{"compound": "hexagonal Ni9Co3Mg2P7", "space_group": "#174", "method": "DFT-r2SCAN", "G-modulus [GPa]": 61, "modulus of elasticity [GPa]": 162}
{"compound": "orthorhombic Sn3Sr2Ba2O10", "space_group": "#64", "method": "r2SCAN+rVV10", "G-modulus [GPa]": 84, "modulus of elasticity [GPa]": 211}
{"compound": "monoclinic Zr5Sc3Li2N9", "space_group": "#10", "method": "DFT-r2SCAN", "G-modulus [GPa]": 145, "modulus of elasticity [GPa]": 350}
{"compound": "orthorhombic Cd2MgSe3", "space_group": "#44", "method": "r2SCAN+rVV10", "G-modulus [GPa]": 15, "modulus of elasticity [GPa]": 42}
{"compound": "kesterite ZnCu2SiTe4", "method": "DFT-r2SCAN", "G-modulus [GPa]": 28, "modulus of elasticity [GPa]": 73}
{"compound": "W3CrTc8Si4", "space_group": "Pm-3m", "method": "DFT-r2SCAN", "G-modulus [GPa]": 117, "modulus of elasticity [GPa]": 308}
{"compound": "hexagonal Ti8Li6KB24", "space_group": "#191", "method": "DFT-r2SCAN", "G-modulus [GPa]": 75, "modulus of elasticity [GPa]": 175}
{"compound": "rhombohedral Al3CuPd2Hf6", "space_group": "#166", "method": "DFT-r2SCAN", "G-modulus [GPa]": 49, "modulus of elasticity [GPa]": 132}